{"compound": "V7Pt", "space_group": "I4/mmm", "system": "(100) surface, 4.2 Å film", "method": "MACE-MPA-0 (machine-learned potential)", "γ_surf [J/m²]": 2.3}
{"compound": "Ni2AuInSb(11-20) slab", "space_group": "P3m1, trigonal", "system": "t_film = 8.5 Å", "method": "MACE-MPA-0 (machine-learned potential)", "γ_surf [J/m²]": 0.8}
{"compound": "Pd2Au3Sn2(010) slab", "space_group": "C2/m, monoclinic", "system": "t_film = 8.7 Å", "method": "PET-OMat-S (machine-learned potential)", "γ_surf [J/m²]": 0.9}
{"compound": "Hf3SiN(110) slab", "space_group": "Cmcm, orthorhombic", "system": "t_film = 6.4 Å", "method": "optB88-vdW", "remark": "doubtful: it includes the strain energy of another functional's geometry", "γ_surf [J/m²]": 2.5}
{"compound": "high-temperature BaGeO3(100) slab", "system": "t_film = 4.6 Å", "method": "DFT-PBEsol", "γ_surf [J/m²]": 0.5}
{"compound": "ScZrSi(100) slab", "space_group": "P4/nmm, tetragonal", "system": "t_film = 16.0 Å", "method": "DFT (r2SCAN)", "γ_surf [J/m²]": 1.6}
{"compound": "SrWO4(110) slab", "space_group": "Cmc2_1, orthorhombic", "system": "t_film = 7.5 Å", "method": "BEEF-vdW", "remark": "doubtful: it includes the strain energy of another functional's geometry", "γ_surf [J/m²]": 0.5}
{"compound": "galena (PbS)", "space_group": "Fm-3m, cubic", "system": "(110) facet, t_film = 10.4 Å", "method": "DFT-PBEsol", "γ_surf [J/m²]": 0.5}
{"compound": "Fr4TlBr5", "space_group": "I4", "system": "(100) surface, 11.3 Å film", "method": "hybrid DFT (HSE06)", "remark": "doubtful: it includes the strain energy of another functional's geometry", "γ_surf [J/m²]": 0.1}
{"compound": "BaYCuSe3(010) slab", "space_group": "P2_1/m, monoclinic", "system": "t_film = 6.1 Å", "method": "DFT (r2SCAN)", "γ_surf [J/m²]": 0.8}
{"compound": "AgCuNiSn(10-10) slab", "space_group": "R-3m, rhombohedral", "system": "t_film = 5.0 Å", "method": "hybrid DFT (HSE06)", "remark": "doubtful: it includes the strain energy of another functional's geometry", "γ_surf [J/m²]": 1.0}
{"compound": "Ag3Cu4", "space_group": "I4/mmm", "system": "(100) surface, 7.1 Å film", "method": "DFT (r2SCAN)", "γ_surf [J/m²]": 1.4}
{"compound": "La6GeSe5", "space_group": "C2/m", "system": "(010) surface, 19.3 Å film", "method": "SOGGA", "remark": "doubtful: it includes the strain energy of another functional's geometry", "γ_surf [J/m²]": 0.9}
{"compound": "Au5Cu(10-10) slab", "space_group": "P-62m, hexagonal", "system": "t_film = 17.0 Å", "method": "r2SCAN+SOC", "γ_surf [J/m²]": 1.1}
{"compound": "Co2NiAl5(100) slab", "space_group": "I4mm, tetragonal", "system": "t_film = 7.9 Å", "method": "SevenNet-0 (machine-learned potential)", "γ_surf [J/m²]": 1.2}
{"compound": "Ti2Co7(001) slab", "space_group": "Fmmm, orthorhombic", "system": "t_film = 17.4 Å", "method": "DFT-PBEsol", "γ_surf [J/m²]": 2.7}